DFT results

## elemental silicon (Si) in Fd-3m, interstitial cobalt atom at the Frank partial dislocation bounding an extrinsic stacking fault, Burgers vector 1/3⟨111⟩, line along ⟨110⟩, fault plane (111), core structure: 5/7 ring, with every atom fourfold, one defect per 15.4 Å of line
DFT-r2SCAN results
remark: this method missed its lab check
dislocation binding energy for a Fermi level 0.16 eV above the valence band maximum, positive if attractive: 0.61 eV
dislocation binding energy for a Fermi level 0.42 eV above the valence band maximum, positive if attractive: 0.87 eV